Calculations on tetragonal Sc6RhN4 (No. 139) with r2SCAN, quasi-harmonic to first order yield a Grüneisen γ (300 K, r²SCAN) of 1.53.

Calculations on orthorhombic AlNbO3 (No. 29) with r2SCAN, quasi-harmonic to first order yield a Grüneisen γ (300 K, r²SCAN) of 0.50 and a thermal pressure coefficient αK_T at room temperature calculated with r²SCAN of 1.29 MPa/K.